First-principles data

We ran r2SCAN on the (100) Cl5Fr2OTa surface [I4mm, #107] (d_slab = 3.5 Å) and found that its calculated band-gap energy is 3.3 eV.
When Cd2MgSe5Zn2 [R3m, #160] is calculated with optPBE-vdW (remark: doubtful: it includes the strain energy of another functional's geometry), the formation energy from the elements is -0.8 eV/atom.
When the (0001) surface of Cs2CeCl6 [P-3m1] (12.0 Å film) is calculated with MACE-MPA-0+D3(BJ) (machine-learned potential), the surface energy γ is 0.2 J/m^2.
We ran r2SCAN on a Bi dopant on a Se site (next to 1 Cu and 2 Sb) in BaCu2Sb2Se6 [P-1, #2] (1 out of 18) and found that its average nearest-neighbor distance at the 3-coordinate dopant site is 2.906 angstrom and its ΔV_atom/V_atom is -1.132 %.
When MgPtZr2 [P4mm, #99] is calculated with EAM (force field), the minimum optical phonon frequency ω_min at the Γ point (imaginary modes negative) is 98.14 cm-1.
When CoRh5Sc4Sn4 [Pm, #6] is calculated with r2SCAN, the formation energy from the elements is -0.9 eV/atom.
We ran optB86b-vdW on Hf4NiSn [P4/mcc, #124] (remark: doubtful: it includes the strain energy of another functional's geometry) and found that its formation energy from the elements is -0.3 eV/atom.
When HoAu2In [Fm-3m] is calculated with r2SCAN (remark: doubtful: the cell isn't fully relaxed), the net spin moment is 1.0 μB/atom.
We ran r2SCAN on Cu3NbO8Ta [P1, #1] (remark: not the ground state) and found that its bulk modulus K is 122 GPa.
When a neutral Sc-on-Pd antisite (next to 3 Mg, 6 Pd, 4 Sc and 1 Sn) in MgPd4Sc2Sn [R-3m, #166] (32-atom host supercell, chemical potentials taken from the elemental phases) is calculated with HSE06 (remark: doubtful: it includes the strain energy of another functional's geometry), the E_form is 2.2 eV.
When neutral interstitial Pb in CoIrO6Pb [P312, #149] (supercell size: 27 atoms) is calculated with LDA, the electronic density of states near the Fermi level (within about 0.4 eV) is 0.516 states/eV per atom.
When Mo2NbSe8V [Pmm2, #25] is calculated with BEEF-vdW, the net spin moment is 0.1 μB/atom.
When an Au dopant on a Nb site in Nb3Te4 [P6_3/m, #176] (1 out of 12) is calculated with MACE-MPA-0 (machine-learned potential), the ΔE_sub is 1.7 eV.
We ran r2SCAN on a Mn dopant on an Al site in aluminum nitride [F-43m, #216] (1 out of 27) and found that its net spin magnetization integrated over the cell is 4 μ_B and its max. atomic spin moment m_s is 3.386 μ_B.
When Cr2C [Fddd] is calculated with PBEsol+DMFT, the largest screened d-shell local moment in the paramagnetic phase is 0.197 μ_B, the largest equal-time local magnetic moment of any d shell is 1.893 μ_B and the m*/m_band is 1.248.
When a Ga dopant on an Al site in Al3Cu2RhZr3 [P-62m, #189] (16.7% Ga-doped) is calculated with MS-PBEl, the electronic density of states near the Fermi level (within about 0.4 eV) is 0.728 states/eV per atom.